the elementary step CH3OH* → CH3O* + H* on CO-covered Ru(10-15) with 8.9 preadsorbed CO per nm² (1.35 nm² of surface per periodic cell) was studied in rev-vdW-DF2 (remark: this method missed its lab check on clean surfaces' barriers; the layer rearranges into a higher form than its reference, and a lower one may exist; the search may have missed a lower arrangement of the layer; any barrier to entering the layer is left out), where its transition-state energy referenced to the vapour-phase reactant equals -0.34 eV. decomposition of adsorbed Zn(C2H5)2 to adsorbed Zn(C2H5) and adsorbed C2H5 on Mo(110) with 8.0 preadsorbed Cl atoms per nm² (1.12 nm² of surface per periodic cell) was studied in r2SCAN+rVV10//rev-vdW-DF2 (remark: the same calculation in rev-vdW-DF2 missed its lab check on clean surfaces' barriers; the saddle has no imaginary mode on a rigid slab; the layer rearranges into a higher form than its reference, and a lower one may exist), where its transition-state energy referenced to the vapour-phase reactant equals -0.56 eV and its transition-state destabilisation relative to the clean surface, both energies referenced to the gas (positive = less stable) equals 1.37 eV.